First-principles data

Q: What does DFT (r2SCAN) give for a N dopant on an O site in anatase titania (net spin moment: 1 μB for charge +2, 0 μB for charge +1, metastable defect configuration for charge +1) (remark: one charge is never the lowest (negative U); it has rearranged away from the named sites)?
A: The offset ΔQ of the potential energy curve minima for charge states +2 and +1 is 4.34 amu^½ Å and the maximum atomic displacement between charge states +2 and +1 is 0.64 Å.

Task: estimate the r2SCAN ΔSCF on r2SCAN+rVV10 geometries result for a surface O atom (bonded to O and 5 La; 3.4 Å below the adsorbate-free surface's top heavy atom) beside reacted Cl2 (split into 2 × Cl (on La)) on hydroxylated hexagonal La2O3(0001) surface at a coverage of 10.0 OH nm⁻² (adsorption density 0.83 nm⁻²) (remark: its lab check passed, but had no case like this; one of several forms of this termination; the surface is metastable, as it has a lower form; the substrate's O line converged slowly; other products may be lower; a little less sure, as it converged slowly).
Answer: O 1s relative binding energy (substrate line set to zero) 2.86 eV and final-state component of the O 1s CLS (referenced to the substrate line) 0.36 eV